Crystal, Symmetry, System, Functional, Remark, Result
low quartz (silicon dioxide), -, "Mg–vacancy defect pair (Mg_Si–V_O), -1 charge state, S = 1/2, symmetry close to C1", HSE, -, spin population summed over all Mg atoms 0.08 electrons; spin population summed over all O atoms 0.25 electrons; spin population summed over all Si atoms 0.67 electrons
magnesia, -, "O vacancy (V_O), charge: +1 e, spin state: S = 1/2, approximate point group: m-3m (Oh)", HSE, -, spin population summed over all Mg atoms 0.76 electrons; spin population summed over all O atoms 0.24 electrons
β-trisilicon tetranitride, P6₃/m, "Mg-on-Si substitution (Mg_Si), q = 0, S = 1, approx. Cs point group", PBEsol on HSE06 geometries, -, spin population summed over all Mg atoms 0.00 electrons; spin population summed over all N atoms 1.99 electrons; spin population summed over all Si atoms 0.01 electrons
anatase (titania), -, "Mg-on-Ti substitution (Mg_Ti), spin-1/2 center with charge -1 and roughly C_2v symmetry", HSE, this charge is never the stable one, spin population summed over all Mg atoms 0.00 electrons; spin population summed over all O atoms 1.06 electrons; spin population summed over all Ti atoms -0.06 electrons
wurtzite ZnO, P63mc, "Mg on Zn's site next to a vacancy of Zn, charge 0, spin 1, about C1 symmetry", PBEsol on HSE06 geometries, -, spin population summed over all Mg atoms 0.00 electrons; spin population summed over all O atoms 1.73 electrons; spin population summed over all Zn atoms 0.27 electrons
monoclinic zirconium oxide, -, "Mg-on-Zr substitution (Mg_Zr), -1 charge state, S = 1/2, symmetry close to C1", DD-PBE0 on HSE06 geometries, this charge is never the stable one, spin population summed over all Mg atoms 0.00 electrons; spin population summed over all O atoms 1.03 electrons; spin population summed over all Zr atoms -0.03 electrons